Calculated properties

When Mg2Ag3In [Cmmm] is calculated with rMGGAC, the near-Fermi-level density of states (DOS, window half-width ≈ 0.4 eV) is 0.232 states/eV per atom.
We ran PBEsol on the neutral Vac(Se) defect (6-fold site) in Sr3La3ScSe8 [R-3m] (30-atom cell) and found that its near-Fermi-level density of states (DOS, window half-width ≈ 0.4 eV) is 0.424 states/eV per atom.
When Zr substituting for Hf in HfTa3C2 [P-3m1] (1 in 6) is calculated with PBEsol, the near-Fermi-level density of states (DOS, window half-width ≈ 0.4 eV) is 0.526 states/eV per atom.
We ran rVV10 on Pd substituting for Ga in hexagonal GaTe [P63/mmc] (1 in 16) and found that its cell length a is 4.174 Å, its c is 16.70 Å, its ⟨d_NN⟩ (dopant site, 4-fold coordination) is 2.594 Å and its per-atom volume change ΔV/V_0 is -0.599 %.